Compound & Space group & Method & Largest coupling of a shear thickness vibration [%] & Largest transverse coefficient e31,f of a clamped film [C/m²] & Largest harvesting figure e31,f²/ε [GPa] \\
\hline
TaRuSb & F-43m & r2SCAN & 6.0 & 1.38 & 7.1 \\